Simulation summary

According to r2SCAN with a full core hole, an O atom (neighbours Ga at 1.84 Å (which has 4 O), Zn at 1.89 Å (3 O), In at 2.06 Å (5 O); 2.56 Å from the defect) at an O vacancy (charge +2; the missing O was bonded to 1 In and 3 Zn; nearest metals Zn at 2.2 Å, In at 2.4 Å, Zn at 2.8 Å, Ga at 3.0 Å and Zn at 3.0 Å) in non-crystalline In–Ga–Zn oxide with [In]:[Ga]:[Zn] = 1:3:6 (remark: such values missed their lab check; a learned potential made the glass) has an oxygen K-edge absorption threshold shift ΔE relative to the same atom in the absence of the defect of 0.20 eV and a change in oxygen K-edge X-ray absorption centroid energy from that of the same atom without the defect of -0.26 eV.

According to r2SCAN, a silicon–tin defect pair (SiGe–SnGe) in Ge (exp. lattice, q = 0, C3v) has a mean bond length d_Si–Ge from the defect Si to its 3 nearest Ge atoms (64-atom host supercell, 1×1×1 k-mesh) of 2.391 Å and a total spin moment m_spin of 0 μB.

At the HSE06 level, polar Pca2₁ ZrO2 containing Sb on 6.25% of cation sites together with compensating O-site vacancies on 1.56% of O sites (zero stress, single Zr30Sb2O63 SQS, single domain, axis 1 ∥ long axis, axis 3 ∥ P (fluorite reference)) (remark: not checked against measurements) shows a d33 piezoelectric coefficient of -1.2 pm/V, a d31 piezoelectric coefficient of -4.4 pm/V, a d32 piezoelectric coefficient of -2.4 pm/V, a d15 piezoelectric coefficient of -4.8 pm/V, a d24 piezoelectric coefficient of 7.3 pm/V and a d33,f piezo coefficient of a clamped thin film (c-axis direction) of -3.14 pm/V.

At the r2SCAN + a Boltzmann size-effect model level, LiBi [No. 123] ((111) single crystal, in-plane transport perpendicular to [1-10], fully diffuse surface scattering (p = 0)) (remark: not checked against measurements; its bulk resistivity comes from a calculation that missed its lab check) shows a 295 K resistivity of a square nanowire, 5 nm × 5 nm cross-section of 46.1 μΩ·cm, a 295 K resistivity of a square nanowire, 10 nm × 10 nm cross-section of 32.9 μΩ·cm and a 295 K resistivity of a square nanowire, 20 nm × 20 nm cross-section of 26.0 μΩ·cm.